Task: estimate the r²SCAN+U result for LuCr4Am3O12 (Pm).
Answer: sizes of spin moments (with spin-orbit coupling, Cr) 2.37 μB and sizes of spin moments (with spin-orbit coupling, Am) 5.19 μB

Task: estimate the r2SCAN meta-GGA result for hexagonal Ti₆GeSb₂ (P6̄2m).
Answer: resistivity times mean free path along worst axis 54.2 ×10⁻¹⁶ Ω m²

Task: estimate the r²SCAN+U+rVV10 result for Cs3MnCl5 (I4/mcm).
Answer: bulk over shear modulus 1.77, longitudinal sound speed 2.86 km/s, transverse sound speed 1.62 km/s, mean sound speed 1.81 km/s, Debye temperature 166 K and minimum lattice thermal conductivity 0.33 W/(m K)

Q: What does r²SCAN+rVV10 give for triclinic C₂₂H₃₄Al₂N₂ (P1̄)?
A: The electrons per atom (filled shells, N 2p) is 3.5, the band centre from the valence band top (filled shells, N 2p) is -4.65 eV, the electrons per atom (filled shells, H 1s) is 0.8, the band centre from the valence band top (filled shells, H 1s) is -5.55 eV, the electrons per atom (filled shells, Al 3p) is 1.3 and the band centre from the valence band top (filled shells, Al 3p) is -3.05 eV.

Q: What does r2SCAN meta-GGA give for orthorhombic ZrZn₄ (Imma)?
A: The mean Bader basin volume (Zr) is 15.1 Å³ and the mean Bader basin volume (Zn) is 16.1 Å³.

Q: What does r²SCAN+rVV10 shifted to the HSE06 gap give for orthorhombic Pu₂OBr₈ (Immm)?
A: The calculated onset above band gap is 0.08 eV, the onset of direct absorption at 10 per μm is 1.66 eV, the direct absorption at 589 nm is 16 per μm and the efficiency of an ideal solar cell 0.5 μm thick by direct absorption is 30.7 %.

Task: estimate the r²SCAN shifted to the HSE06 gap result for monoclinic Ba₂LaAg₅S₆ (C2/m).
Answer: refractive index at 589 nm (along b) 2.66, refractive index at 589 nm (at 36° from a) 2.68 and refractive index at 589 nm (at 41° from c) 2.73

Q: What does r²SCAN+rVV10 give for tetragonal RaGa₂Te₄ (I422)?
A: The nearest neighbours (Ga–Te) is 2.64 Å and the nearest neighbours (Ra–Te) is 3.65 Å.

Q: What does r2SCAN meta-GGA give for MgAu5Zn4 (P4/mmm)?
A: The reflectance (450 nm) is 75 %, the reflectance (550 nm) is 73 %, the reflectance (633 nm) is 75 % and the reflectance (650 nm) is 75 %.

Q: What does r2SCAN meta-GGA give for monoclinic ytterbium oxide hydroxide?
A: The elastic constant (C44) is 50.0 GPa, the elastic constant (C55) is 64.0 GPa, the elastic constant (C66) is 90.8 GPa, the elastic constant (C15) is 5.8 GPa, the elastic constant (C25) is 9.7 GPa and the elastic constant (C35) is -13.3 GPa.

Q: What does r²SCAN+rVV10 give for trigonal Cs₃BaPb₂Br₉ (P3̄m1)?
A: The electron density of states mass is 0.47 m_e, the effective density of conduction states at 300 K is 8.1e+18 per cm³, the distance to the next conduction band is 0.14 eV, the hole mass is 0.70 m_e, the hole density of states mass is 0.63 m_e and the effective density of valence states at 300 K is 1.3e+19 per cm³.

Task: estimate the r2SCAN meta-GGA result for monoclinic Na₂NdSmS₄ (P2/m).
Answer: electron effective mass 0.58 electron masses

Task: estimate the r2SCAN meta-GGA result for RhV2Se4 (C2/m).
Answer: Curie Weiss temperature -37 K

Q: What does r2SCAN meta-GGA give for tetragonal ScMgZrPd (P4mm)?
A: The interband ε2 (0.5 eV) is 39, the interband ε2 (0.75 eV) is 54, the interband ε2 (1 eV) is 45, the interband ε2 (1.25 eV) is 45, the interband ε2 (1.5 eV) is 31 and the interband ε2 (2 eV) is 17.

Q: What does r2SCAN meta-GGA give for triclinic Cd₄Te₃O₁₁(TeO₃) (P1̄)?
A: The electron effective mass is 0.74 electron masses.

Task: estimate the r²SCAN+U result for rhombohedral K₂Mn(CO₃)₂ (R3̄m).
Answer: gap slope with pressure -60.8 meV/GPa, calculated gap slope with log volume 3.24 eV, calculated least direct gap slope with log volume 3.25 eV, log moment slope with log volume 0.03 and hydrostatic bulk modulus 53.3 GPa

Task: estimate the r2SCAN meta-GGA result for tetragonal YFeCoP₂ (I4̄m2).
Answer: electrons per atom (filled shells, Y 4d) 2.3, electrons per atom (filled shells, Fe 3d) 7.0, band centre from the Fermi level (filled shells, Fe 3d) -2.27 eV, electrons per atom (filled shells, Co 3d) 8.0, band centre from the Fermi level (filled shells, Co 3d) -2.13 eV and electrons per atom (filled shells, P 3p) 3.6

Task: estimate the r²SCAN + spin-orbit coupling result for monoclinic Y₄Sc₂C₃S₃ (C2/c).
Answer: valence spin splitting 0.00 meV, valence spin splitting coefficient α 0.00 eV Å, conduction spin splitting 0.00 meV and conduction spin splitting coefficient α 0.00 eV Å

Q: What does r²SCAN+rVV10 give for C10H8N14Zn (P-1)?
A: The elastic constant (C45) is -0.9 GPa, the elastic constant (C46) is 0.5 GPa and the elastic constant (C56) is -1.1 GPa.

Q: What does r²SCAN+rVV10 give for orthorhombic BaNdAuSe₂S (Cmcm)?
A: The volume is 26.3 Å³ per atom.

Q: What does r2SCAN meta-GGA give for La3Rh4Ga2Si2 (Immm)?
A: The magnetic moment is 0.03 μB per atom.

Q: What does r2SCAN meta-GGA give for trigonal Ca₃Mn₂Cu₂Sb₄ (P3̄m1)?
A: The shear modulus is 33.7 GPa, the Young's modulus is 83.5 GPa, the Poisson ratio is 0.24, the density is 5.17 g/cm³, the hydrostatic bulk modulus is 51.4 GPa and the universal anisotropy index is 0.22.

Q: What does r²SCAN+U give for Mg2ScMoO6 (P1)?
A: The elastic constant (C45) is 0.4 GPa, the elastic constant (C46) is -3.6 GPa and the elastic constant (C56) is 5.3 GPa.

Task: estimate the r²SCAN+rVV10 result for trigonal Pt₃GeBi₅ (P31m).
Answer: field gradient Vzz (Ge) -14.7 ×10²¹ V/m², field gradient's asymmetry (Ge) 0.00, quadrupole coupling size (Ge) 69.6 MHz and highest NQR line (Ge) 11.6 MHz